Calculations on migration of the Cu_Zn–V_Zn pair in zincblende zinc monosulfide in F-43m (path: the lowest for long-range travel, charge -3) with r²SCAN (remark: the pair may not be bound; a rival form or path lies close; not checked against measurements) yield a migration barrier at a hydrostatic volume change of -1.5% of 1.181 eV, a migration barrier at a hydrostatic volume change of +1.5% of 1.197 eV, a migration barrier at -2% biaxial strain in the (001) plane in the most favourable orientation of 1.033 eV, a migration barrier at +2% biaxial strain in the (001) plane in the most favourable orientation of 1.099 eV, a migration barrier at -1% strain under uniaxial stress along [110] in the most favourable orientation of 1.136 eV and a migration barrier at +1% strain under uniaxial stress along [110] in the most favourable orientation of 1.172 eV.
Calculations on interstitial Sb (Sb_i) diffusion in wurtzite beryllium monoxide in P6_3mc (path: the lowest for long-range travel within one plane, charge -1) with r²SCAN (remark: a rival form or path lies close; not checked against measurements) yield a migration barrier at a hydrostatic volume change of -1.5% of 1.305 eV, a migration barrier at a hydrostatic volume change of +1.5% of 1.232 eV, a migration barrier at -2% biaxial strain in the (001) plane of 0.837 eV, a migration barrier at +2% biaxial strain in the (001) plane of 1.510 eV, a migration barrier at -1% strain under uniaxial stress along [100] in the most favourable orientation of 1.276 eV and a migration barrier at +1% strain under uniaxial stress along [100] in the most favourable orientation of 1.328 eV.
Calculations on interstitial S (S_i) diffusion in indium monophosphide (path: the lowest for long-range travel, charge 0) with r²SCAN (remark: this method missed its lab check) yield a migration barrier at a hydrostatic volume change of -1.5% of 0.920 eV, a migration barrier at a hydrostatic volume change of +1.5% of 0.887 eV, a migration barrier at -2% biaxial strain in the (001) plane in the most favourable orientation of 0.882 eV, a migration barrier at +2% biaxial strain in the (001) plane in the most favourable orientation of 0.861 eV, a migration barrier at -1% strain under uniaxial stress along [110] in the most favourable orientation of 0.903 eV and a migration barrier at +1% strain under uniaxial stress along [110] in the most favourable orientation of 0.940 eV.
Calculations on interstitial Ni (Ni_i) diffusion in hafnium(IV) silicate in I4_1/amd (path: the lowest for long-range travel along one line, charge +2) with r²SCAN (remark: the supercell may bias an open shell's anisotropy; a doubtful electronic state; not checked against measurements) yield a migration barrier at a hydrostatic volume change of -1.5% of 0.846 eV, a migration barrier at a hydrostatic volume change of +1.5% of 0.745 eV, a migration barrier at -2% biaxial strain in the (001) plane of 0.974 eV, a migration barrier at +2% biaxial strain in the (001) plane of 0.600 eV, a migration barrier at -1% strain under uniaxial stress along [100] in the most favourable orientation of 0.884 eV and a migration barrier at +1% strain under uniaxial stress along [100] in the most favourable orientation of 0.795 eV.
Calculations on migration of the Pd_Ni–V_Ni pair in nickel (path: the lowest for long-range travel) with RPBE (remark: a rival form or path lies close; this method missed its lab check) yield a migration barrier at a hydrostatic volume change of -1.5% of 1.039 eV, a migration barrier at a hydrostatic volume change of +1.5% of 0.994 eV, a migration barrier at -2% biaxial strain in the (111) plane in the most favourable orientation of 1.009 eV, a migration barrier at +2% biaxial strain in the (111) plane in the most favourable orientation of 0.912 eV, a migration barrier at -1% strain under uniaxial stress along [100] in the most favourable orientation of 0.987 eV and a migration barrier at +1% strain under uniaxial stress along [100] in the most favourable orientation of 0.949 eV.
Calculations on Au migration by the interstitial mechanism in rutile GeO2 in P42/mnm (path: the lowest for long-range travel along one line, charge +1) with r²SCAN (remark: not checked against measurements) yield a migration barrier at a hydrostatic volume change of -1.5% of 0.268 eV, a migration barrier at a hydrostatic volume change of +1.5% of 0.361 eV, a migration barrier at -2% biaxial strain in the (001) plane of 0.242 eV, a migration barrier at +2% biaxial strain in the (001) plane of 0.124 eV, a migration barrier at -1% strain under uniaxial stress along [100] in the most favourable orientation of 0.370 eV and a migration barrier at +1% strain under uniaxial stress along [100] in the most favourable orientation of 0.367 eV.
With r²SCAN, we obtain for migration of the N_As–V_As pair in aluminium arsenide (path: the lowest for long-range travel, charge -1) (remark: a rival form or path lies close; not checked against measurements) a migration barrier at a hydrostatic volume change of -1.5% of 2.297 eV, a migration barrier at a hydrostatic volume change of +1.5% of 2.284 eV, a migration barrier at -2% biaxial strain in the (001) plane in the most favourable orientation of 2.196 eV, a migration barrier at +2% biaxial strain in the (001) plane in the most favourable orientation of 2.074 eV, a migration barrier at -1% strain under uniaxial stress along [110] in the most favourable orientation of 2.255 eV and a migration barrier at +1% strain under uniaxial stress along [110] in the most favourable orientation of 2.221 eV.
With r²SCAN, we obtain for interstitial Mo (Mo_i) diffusion in gallium mononitride (path: the lowest for long-range travel within one plane, charge +3) (remark: a change of spin could lower the barrier; the supercell may bias an open shell's anisotropy; not checked against measurements) a migration barrier at a hydrostatic volume change of -1.5% of 1.888 eV, a migration barrier at a hydrostatic volume change of +1.5% of 1.756 eV, a migration barrier at -2% biaxial strain in the (001) plane of 1.826 eV, a migration barrier at +2% biaxial strain in the (001) plane of 1.786 eV, a migration barrier at -1% strain under uniaxial stress along [100] in the most favourable orientation of 1.823 eV and a migration barrier at +1% strain under uniaxial stress along [100] in the most favourable orientation of 1.815 eV.
With r²SCAN, we obtain for W migration by the interstitial mechanism in Si2N2O in Cmc21 (path: the lowest for long-range travel along one line, charge +2) (remark: a change of spin could lower the barrier; a rival form or path lies close; the supercell may bias an open shell's anisotropy; a doubtful electronic state; not checked against measurements) a migration barrier at a hydrostatic volume change of -1.5% of 1.032 eV, a migration barrier at a hydrostatic volume change of +1.5% of 0.925 eV, a migration barrier at +2% biaxial strain in the (001) plane of 0.804 eV, a migration barrier at -1% strain under uniaxial stress along [100] of 0.989 eV and a migration barrier at +1% strain under uniaxial stress along [100] of 0.960 eV.
Calculations on migration of the S_O–V_O pair in zinc monoxide (path: the lowest for long-range travel within one plane, charge +2) with r²SCAN (remark: a rival form or path lies close; not checked against measurements) yield a migration barrier at a hydrostatic volume change of -1.5% of 1.425 eV, a migration barrier at a hydrostatic volume change of +1.5% of 1.555 eV, a migration barrier at -2% biaxial strain in the (001) plane of 1.326 eV, a migration barrier at +2% biaxial strain in the (001) plane of 1.648 eV, a migration barrier at -1% strain under uniaxial stress along [100] in the most favourable orientation of 1.410 eV and a migration barrier at +1% strain under uniaxial stress along [100] in the most favourable orientation of 1.472 eV.